First-principles data

compound	symmetry	case	theory	remark	result
alpha-quartz SiO₂	P3₂21, #154	point defect Ag_Si, charge 0, spin 1/2, about C2 symmetry, nucleus: O with 2 Si at 1.61 Å, 2.57 Å from the atom with the most spin, mean of 2 alike	DD-PBE0 on HSE06 geometries	HSE06, which gave the structure, may spread the hole too far	isotropic part of the ¹⁷O hyperfine tensor -11.9 MHz; anisotropic ¹⁷O hyperfine coupling constant b (A∥ = a + 2b) -3.49 MHz; quadrupolar coupling constant χ of oxygen-17 -5.60 MHz; spin density integrated over the atom's Voronoi cell 0.018 electrons
monoclinic HfO₂	-	(C_O–C_O) defect complex, charge +1, spin 1/2, on the O site with 3 Hf at a mean 2.08 Å and the O site with 3 Hf at a mean 2.08 Å, about C1 symmetry, nucleus: O with 4 Hf at 2.13 to 2.30 Å, 2.73 Å from the atom with the most spin	HSE	-	isotropic part of the ¹⁷O hyperfine tensor -6.73 MHz; anisotropic ¹⁷O hyperfine coupling constant b (A∥ = a + 2b) -2.11 MHz; quadrupolar coupling constant χ of oxygen-17 -0.81 MHz; EFG asymmetry parameter η 0.45; spin density integrated over the atom's Voronoi cell 0.016 electrons; PAW-sphere s spin population of the atom 0.001 electrons
α-Al₂O₃	R3̄c, #167	point defect Cu_Al, charge +1, spin 1/2, about C1 symmetry, nucleus: O with 3 Al at 1.88 to 1.98 Å and 1 Cu at 1.99 Å, 1.99 Å from the atom with the most spin	DD-PBE0 on HSE06 geometries	-	isotropic part of the ¹⁷O hyperfine tensor -45.5 MHz; anisotropic ¹⁷O hyperfine coupling constant b (A∥ = a + 2b) -31.4 MHz; quadrupolar coupling constant χ of oxygen-17 -4.40 MHz; spin density integrated over the atom's Voronoi cell 0.176 electrons